r²SCAN+rVV10 predicts that CsSr4YAs4 (space group P21/c) has a net spin moment of 0.00 Bohr magnetons per atom.